Relaxed structures from a DFT study of CoCp2 adsorbed on W(110), with half a layer of O in threefold hollows (2×1)

They can include metastable forms and reference structures, such as a clean host or a free molecule. Learned potentials proposed many of the starting structures, and made any amorphous part.

A slab (C10CoH10O8W64, net moment 0.3 μB), relaxed in r2SCAN+rVV10 with the first 32 atoms held:
93
Lattice="10.9511 0 0 -3.6504 10.3248 0 0 0 29" pbc="T T F"
W 0.913 1.291 5
W 3.65 1.291 5
W 6.388 1.291 5
W 9.126 1.291 5
W 0 3.872 5
W 2.738 3.872 5
W 5.476 3.872 5
W 8.213 3.872 5
W -0.913 6.453 5
W 1.825 6.453 5
W 4.563 6.453 5
W 7.301 6.453 5
W -1.825 9.034 5
W 0.913 9.034 5
W 3.65 9.034 5
W 6.388 9.034 5
W 0 0 7.235
W 2.738 0 7.235
W 5.476 0 7.235
W 8.213 0 7.235
W -0.913 2.581 7.235
W 1.825 2.581 7.235
W 4.563 2.581 7.235
W 7.301 2.581 7.235
W -1.825 5.162 7.235
W 0.913 5.162 7.235
W 3.65 5.162 7.235
W 6.388 5.162 7.235
W -2.738 7.744 7.235
W 0 7.744 7.235
W 2.738 7.744 7.235
W 5.476 7.744 7.235
W 0.901 1.3 9.498
W 3.633 1.303 9.458
W 6.379 1.301 9.499
W 9.108 1.303 9.464
W -0.012 3.882 9.499
W 2.719 3.885 9.457
W 5.466 3.882 9.498
W 8.195 3.884 9.463
W -0.924 6.463 9.5
W 1.806 6.467 9.46
W 4.553 6.464 9.498
W 7.283 6.465 9.463
W -1.836 9.044 9.499
W 0.895 9.046 9.461
W 3.641 9.045 9.501
W 6.37 9.047 9.464
W 5.372 0.089 11.661
W 10.85 0.088 11.666
W 1.837 2.559 11.706
W 7.311 2.561 11.718
W 4.458 2.672 11.658
W 9.938 2.67 11.668
W 0.922 5.142 11.709
W 6.399 5.139 11.715
W 9.026 5.249 11.668
W 3.546 5.252 11.655
W 0.012 7.721 11.718
W 5.488 7.722 11.718
W 2.637 7.831 11.667
W 8.113 7.831 11.668
W -0.9 10.301 11.708
W 4.574 10.304 11.721
O 1.344 0.906 12.875
O 6.812 0.906 12.876
O 0.437 3.486 12.878
O 5.898 3.483 12.882
O -0.485 6.069 12.869
O 4.99 6.066 12.872
O -1.399 8.653 12.869
O 4.073 8.651 12.869
H 5.281 1.573 14.648
H 1.856 3.932 14.646
H 2.674 0.847 14.684
H 4.473 4.615 14.651
C 3.318 0.972 15.543
C 4.685 1.366 15.526
C 2.462 4.151 15.514
C 3.839 4.505 15.518
Co 3.582 2.756 16.533
C 2.913 0.879 16.906
C 5.133 1.48 16.879
C 2.041 4.034 16.87
C 4.258 4.647 16.878
H 1.917 0.644 17.249
H 6.12 1.787 17.188
H 1.058 3.732 17.198
H 5.259 4.888 17.202
C 4.04 1.172 17.735
C 3.147 4.362 17.716
H 4.045 1.204 18.813
H 3.148 4.346 18.795

A slab (C10CoH10O8W64, net moment 0.4 μB), relaxed in r2SCAN+rVV10 with the first 32 atoms held:
93
Lattice="10.9511 0 0 -3.6504 10.3248 0 0 0 29" pbc="T T F"
W 0.913 1.291 5
W 3.65 1.291 5
W 6.388 1.291 5
W 9.126 1.291 5
W 0 3.872 5
W 2.738 3.872 5
W 5.476 3.872 5
W 8.213 3.872 5
W -0.913 6.453 5
W 1.825 6.453 5
W 4.563 6.453 5
W 7.301 6.453 5
W -1.825 9.034 5
W 0.913 9.034 5
W 3.65 9.034 5
W 6.388 9.034 5
W 0 0 7.235
W 2.738 0 7.235
W 5.476 0 7.235
W 8.213 0 7.235
W -0.913 2.581 7.235
W 1.825 2.581 7.235
W 4.563 2.581 7.235
W 7.301 2.581 7.235
W -1.825 5.162 7.235
W 0.913 5.162 7.235
W 3.65 5.162 7.235
W 6.388 5.162 7.235
W -2.738 7.744 7.235
W 0 7.744 7.235
W 2.738 7.744 7.235
W 5.476 7.744 7.235
W 0.902 1.299 9.495
W 3.633 1.304 9.461
W 6.378 1.302 9.5
W 9.108 1.302 9.461
W -0.01 3.882 9.498
W 2.719 3.885 9.46
W 5.466 3.881 9.5
W 8.195 3.884 9.461
W -0.923 6.463 9.5
W 1.806 6.466 9.46
W 4.554 6.464 9.499
W 7.283 6.467 9.462
W -1.835 9.044 9.499
W 0.895 9.046 9.461
W 3.64 9.044 9.501
W 6.369 9.045 9.462
W 5.375 0.085 11.661
W 10.847 0.086 11.659
W 1.832 2.56 11.707
W 7.314 2.558 11.713
W 4.454 2.666 11.669
W 9.937 2.67 11.664
W 0.924 5.14 11.715
W 6.401 5.139 11.714
W 9.028 5.248 11.666
W 3.549 5.253 11.657
W 0.013 7.721 11.717
W 5.486 7.718 11.72
W 2.637 7.83 11.669
W 8.113 7.831 11.667
W -0.901 10.301 11.709
W 4.575 10.3 11.719
O 1.34 0.902 12.86
O 6.818 0.902 12.878
O 0.429 3.487 12.873
O 5.923 3.493 12.874
O -0.488 6.069 12.87
O 4.986 6.06 12.873
O -1.398 8.65 12.872
O 4.073 8.648 12.872
H 5.354 1.558 14.594
H 4.039 3.901 14.623
C 4.307 1.691 14.821
C 3.6 2.933 14.809
C 3.397 0.668 15.232
C 2.276 2.678 15.278
H -0.023 9.942 15.322
H 1.498 3.416 15.401
C 2.145 1.278 15.506
H 1.251 0.771 15.833
Co 3.599 2.071 16.701
H 6.239 1.876 17.565
H 5.057 4.294 17.579
C 5.238 2.089 17.906
C 4.614 3.37 17.917
C 4.295 1.129 18.386
C 3.275 3.196 18.371
H 2.527 3.969 18.449
H 4.461 0.067 18.467
C 3.082 1.812 18.673
H 2.165 1.359 19.015

A slab (C10CoH10O8W64, net moment 0.4 μB), relaxed in r2SCAN+rVV10 with the first 32 atoms held:
93
Lattice="10.9511 0 0 -3.6504 10.3248 0 0 0 29" pbc="T T F"
W 0.913 1.291 5
W 3.65 1.291 5
W 6.388 1.291 5
W 9.126 1.291 5
W 0 3.872 5
W 2.738 3.872 5
W 5.476 3.872 5
W 8.213 3.872 5
W -0.913 6.453 5
W 1.825 6.453 5
W 4.563 6.453 5
W 7.301 6.453 5
W -1.825 9.034 5
W 0.913 9.034 5
W 3.65 9.034 5
W 6.388 9.034 5
W 0 0 7.235
W 2.738 0 7.235
W 5.476 0 7.235
W 8.213 0 7.235
W -0.913 2.581 7.235
W 1.825 2.581 7.235
W 4.563 2.581 7.235
W 7.301 2.581 7.235
W -1.825 5.162 7.235
W 0.913 5.162 7.235
W 3.65 5.162 7.235
W 6.388 5.162 7.235
W -2.738 7.744 7.235
W 0 7.744 7.235
W 2.738 7.744 7.235
W 5.476 7.744 7.235
W 0.902 1.301 9.498
W 3.632 1.304 9.46
W 6.379 1.3 9.5
W 9.108 1.303 9.461
W -0.011 3.882 9.5
W 2.719 3.885 9.461
W 5.467 3.882 9.499
W 8.196 3.886 9.462
W -0.922 6.462 9.499
W 1.808 6.465 9.461
W 4.553 6.463 9.501
W 7.282 6.464 9.462
W -1.836 9.043 9.496
W 0.895 9.047 9.461
W 3.64 9.045 9.5
W 6.37 9.046 9.461
W 5.367 0.084 11.669
W 10.85 0.089 11.664
W 1.837 2.559 11.715
W 7.314 2.558 11.714
W 4.462 2.672 11.657
W 9.941 2.667 11.666
W 0.926 5.139 11.717
W 6.399 5.137 11.72
W 3.55 5.249 11.668
W 9.026 5.25 11.667
W 0.012 7.719 11.71
W 5.488 7.719 11.718
W 2.637 7.829 11.661
W 8.11 7.829 11.659
W -0.905 10.304 11.708
W 4.577 10.302 11.713
O 1.342 0.905 12.873
O 6.837 0.912 12.874
O 0.425 3.487 12.87
O 5.899 3.479 12.873
O -0.486 6.068 12.872
O 4.986 6.066 12.872
O -1.398 8.645 12.86
O 4.081 8.645 12.877
H 4.948 1.304 14.599
H 2.647 9.306 14.611
C 4.521 0.332 14.792
C 1.597 9.426 14.832
C 3.199 0.065 15.257
C 0.7 8.396 15.251
H 2.409 0.792 15.362
H 0.945 7.351 15.361
C -0.563 8.992 15.508
H -1.451 8.477 15.838
Co 0.869 9.829 16.699
H 6.044 1.707 17.512
H 3.484 9.574 17.616
C 5.561 0.815 17.88
C 2.487 9.838 17.932
C 4.21 0.709 18.316
H 3.491 1.512 18.349
C 1.502 8.934 18.435
H 1.627 7.87 18.563
C 0.31 9.671 18.669
H -0.63 9.268 19.012

A slab (C10CoH10O8W64, net moment 0.4 μB), relaxed in r2SCAN+rVV10 with the first 32 atoms held:
93
Lattice="10.9511 0 0 -3.6504 10.3248 0 0 0 29" pbc="T T F"
W 0.913 1.291 5
W 3.65 1.291 5
W 6.388 1.291 5
W 9.126 1.291 5
W 0 3.872 5
W 2.738 3.872 5
W 5.476 3.872 5
W 8.213 3.872 5
W -0.913 6.453 5
W 1.825 6.453 5
W 4.563 6.453 5
W 7.301 6.453 5
W -1.825 9.034 5
W 0.913 9.034 5
W 3.65 9.034 5
W 6.388 9.034 5
W 0 0 7.235
W 2.738 0 7.235
W 5.476 0 7.235
W 8.213 0 7.235
W -0.913 2.581 7.235
W 1.825 2.581 7.235
W 4.563 2.581 7.235
W 7.301 2.581 7.235
W -1.825 5.162 7.235
W 0.913 5.162 7.235
W 3.65 5.162 7.235
W 6.388 5.162 7.235
W -2.738 7.744 7.235
W 0 7.744 7.235
W 2.738 7.744 7.235
W 5.476 7.744 7.235
W 0.902 1.299 9.498
W 3.633 1.302 9.46
W 6.378 1.301 9.502
W 9.107 1.302 9.464
W -0.012 3.88 9.496
W 2.721 3.884 9.459
W 5.465 3.883 9.5
W 8.196 3.883 9.462
W -0.923 6.463 9.498
W 1.807 6.466 9.459
W 4.554 6.463 9.499
W 7.283 6.465 9.462
W -1.836 9.044 9.499
W 0.894 9.047 9.461
W 3.641 9.045 9.499
W 6.371 9.048 9.461
W 5.375 0.087 11.668
W 10.852 0.088 11.667
W 1.835 2.557 11.704
W 7.313 2.558 11.72
W 4.462 2.667 11.663
W 9.938 2.67 11.665
W 0.921 5.141 11.702
W 6.402 5.138 11.713
W 3.542 5.246 11.669
W 9.026 5.251 11.666
W 0.012 7.722 11.715
W 5.488 7.721 11.712
W 2.636 7.834 11.659
W 8.115 7.83 11.665
W -0.899 10.302 11.716
W 4.575 10.302 11.72
O 1.342 0.908 12.87
O 6.812 0.905 12.873
O 0.435 3.482 12.872
O 5.9 3.486 12.875
O -0.481 6.068 12.876
O 4.998 6.071 12.863
O -1.4 8.65 12.869
O 4.077 8.645 12.872
H 1.132 5.455 14.528
H 2.535 3.17 14.723
C 2.181 5.375 14.774
C 2.918 4.161 14.915
C 3.014 6.437 15.242
H 2.74 7.48 15.286
C 4.218 4.485 15.413
H 5.014 3.78 15.596
C 4.281 5.892 15.593
H 5.133 6.45 15.948
Co 2.796 5.082 16.741
H 0.08 4.901 17.397
H 1.641 2.73 17.691
C 1.069 4.884 17.828
C 1.897 3.738 17.979
H 1.485 7.044 18.227
C 1.818 6.018 18.26
C 3.145 4.159 18.537
H 3.991 3.522 18.744
C 3.092 5.566 18.72
H 3.891 6.19 19.089

A slab (C10CoH10O8W64), relaxed in rev-vdW-DF2 with the first 32 atoms held:
93
Lattice="10.9873 0 0 -3.6624 10.3589 0 0 0 29.0957" pbc="T T F"
W 0.916 1.295 5.017
W 3.662 1.295 5.017
W 6.409 1.295 5.017
W 9.156 1.295 5.017
W 0 3.885 5.017
W 2.747 3.885 5.017
W 5.494 3.885 5.017
W 8.24 3.885 5.017
W -0.916 6.474 5.017
W 1.831 6.474 5.017
W 4.578 6.474 5.017
W 7.325 6.474 5.017
W -1.831 9.064 5.017
W 0.916 9.064 5.017
W 3.662 9.064 5.017
W 6.409 9.064 5.017
W 0 0 7.259
W 2.747 0 7.259
W 5.494 0 7.259
W 8.24 0 7.259
W -0.916 2.59 7.259
W 1.831 2.59 7.259
W 4.578 2.59 7.259
W 7.325 2.59 7.259
W -1.831 5.179 7.259
W 0.916 5.179 7.259
W 3.662 5.179 7.259
W 6.409 5.179 7.259
W -2.747 7.77 7.259
W 0 7.77 7.259
W 2.747 7.77 7.259
W 5.494 7.77 7.259
W 0.904 1.303 9.523
W 3.644 1.309 9.489
W 6.399 1.306 9.529
W 9.137 1.308 9.489
W -0.011 3.894 9.527
W 2.728 3.899 9.488
W 5.484 3.894 9.528
W 8.222 3.899 9.49
W -0.927 6.484 9.529
W 1.812 6.489 9.489
W 4.569 6.485 9.528
W 7.307 6.49 9.49
W -1.842 9.073 9.527
W 0.897 9.077 9.49
W 3.651 9.074 9.531
W 6.39 9.076 9.49
W 5.388 0.093 11.699
W 10.879 0.093 11.695
W 1.834 2.571 11.739
W 7.332 2.571 11.744
W 4.465 2.681 11.704
W 9.966 2.686 11.701
W 0.922 5.16 11.747
W 6.416 5.16 11.746
W 3.557 5.276 11.696
W 9.053 5.272 11.703
W 0.008 7.749 11.749
W 2.641 7.862 11.706
W 8.135 7.863 11.703
W -0.909 10.338 11.74
W 4.585 10.339 11.749
W 5.499 7.748 11.751
O 1.348 0.904 12.905
O 6.848 0.908 12.922
O 0.435 3.5 12.919
O 5.942 3.509 12.918
O -0.487 6.091 12.914
O 5.005 6.085 12.917
O -1.4 8.68 12.917
O 4.09 8.68 12.916
H 5.454 1.604 14.637
H 3.938 3.842 14.714
C 4.392 1.646 14.867
C 3.581 2.83 14.89
C 3.571 0.541 15.259
C 2.276 2.455 15.344
H 0.228 9.863 15.33
C 2.265 1.041 15.548
H 1.43 3.126 15.469
H 1.41 0.448 15.862
Co 3.65 1.934 16.765
H 6.311 2.287 17.573
H 4.613 4.381 17.762
C 5.29 2.246 17.945
C 4.393 3.355 18.045
H 4.994 0.06 18.384
C 4.592 1.07 18.372
C 3.137 2.862 18.52
C 3.262 1.451 18.73
H 2.236 3.452 18.67
H 2.473 0.783 19.065

A slab (C10CoH10O8W64, net moment 0.4 μB), relaxed in vdW-DF2 with the first 32 atoms held:
93
Lattice="11.2424 0 0 -3.7475 10.5994 0 0 0 29.7714" pbc="T T F"
W 0.937 1.325 5.133
W 3.747 1.325 5.133
W 6.558 1.325 5.133
W 9.369 1.325 5.133
W 0 3.975 5.133
W 2.811 3.975 5.133
W 5.622 3.975 5.133
W 8.431 3.975 5.133
W -0.937 6.625 5.133
W 1.873 6.625 5.133
W 4.684 6.625 5.133
W 7.495 6.625 5.133
W -1.874 9.274 5.133
W 0.937 9.274 5.133
W 3.747 9.274 5.133
W 6.558 9.274 5.133
W 0 0 7.428
W 2.811 0 7.428
W 5.622 0 7.428
W 8.431 0 7.428
W -0.937 2.65 7.428
W 1.873 2.65 7.428
W 4.684 2.65 7.428
W 7.495 2.65 7.428
W -1.874 5.299 7.428
W 0.937 5.299 7.428
W 3.747 5.299 7.428
W 6.558 5.299 7.428
W -2.811 7.95 7.428
W 0 7.95 7.428
W 2.811 7.95 7.428
W 5.622 7.95 7.428
W 0.928 1.333 9.75
W 3.729 1.339 9.709
W 9.35 1.339 9.713
W 2.791 3.99 9.708
W 8.413 3.989 9.713
W 1.854 6.639 9.712
W 7.477 6.64 9.713
W 0.918 9.287 9.711
W 6.538 9.288 9.713
W 6.55 1.336 9.754
W -0.009 3.985 9.754
W 5.614 3.986 9.752
W -0.946 6.634 9.754
W 4.677 6.635 9.754
W -1.882 9.283 9.753
W 3.739 9.285 9.755
W 5.505 0.093 11.972
W 11.124 0.093 11.972
W 1.896 2.622 12.016
W 7.521 2.621 12.025
W 4.564 2.744 11.968
W 10.189 2.746 11.977
W 0.963 5.269 12.026
W 6.585 5.27 12.026
W 3.631 5.396 11.971
W 9.254 5.392 11.978
W 0.027 7.919 12.027
W 5.646 7.919 12.029
W 2.693 8.043 11.978
W 8.315 8.045 11.978
W -0.911 10.568 12.018
W 4.71 10.57 12.029
O 1.385 0.916 13.187
O 7.003 0.918 13.202
O 0.451 3.568 13.2
O 6.076 3.574 13.197
O -0.493 6.22 13.194
O 5.124 6.215 13.197
O -1.428 8.87 13.197
O 4.189 8.869 13.196
H 5.631 1.571 15.219
H 4.152 3.824 15.274
C 4.574 1.627 15.427
C 3.781 2.825 15.438
C 3.711 0.52 15.725
C 2.444 2.459 15.792
H 0.257 10.082 15.776
H 1.605 3.131 15.879
C 2.399 1.035 15.957
H 1.524 0.453 16.194
Co 3.745 1.882 17.355
H 6.348 1.738 18.514
H 5.088 4.125 18.529
C 5.314 1.905 18.767
C 4.646 3.175 18.78
C 4.364 0.897 19.14
C 3.279 2.947 19.129
H 2.508 3.697 19.197
H 0.811 10.439 19.209
C 3.105 1.538 19.353
H 2.181 1.05 19.617
